First-principles data

We ran PET-OMat-S+D3(BJ) (machine-learned potential) on Cu2MgCl4 in Aem2 and found that its energy relative to the I-42m ordering is 18.72 meV/atom.
We ran PET-OMat-S (machine-learned potential) on Cu3AsS4 in Amm2 and found that its energy relative to the I-42m ordering is 69.57 meV/atom.
We ran DFT-PBEsol on HfZr2Pt4Bi4 in C2 and found that its energy relative to the I-42m ordering is 3.994 meV/atom.
We ran PET-OMAD-S (machine-learned potential) on Ag2CuSbSe4 in No. 25 and found that its energy relative to the I-42m ordering is 59.34 meV/atom.
When Hg4SSeTe2 in No. 40 is calculated with SOGGA11 (remark: doubtful: it includes the strain energy of another functional's geometry), the energy relative to the I-42m ordering is -3.767 meV/atom.
When AgZn2GaS4 in Ama2 is calculated with DFT (LDA) (remark: doubtful: it includes the strain energy of another functional's geometry), the energy relative to the I-42m ordering is 39.17 meV/atom.
When Cu3SbTe4 in No. 25 (ordered, space group Amm2) is calculated with PET-OMat-S (machine-learned potential), the energy relative to the I-42m ordering is 39.80 meV/atom.
We ran PET-OMat-S (machine-learned potential) on Cu2CdSnSe4 (copper cadmium tin selenide) in No. 25 and found that its energy relative to the I-42m ordering is 26.90 meV/atom.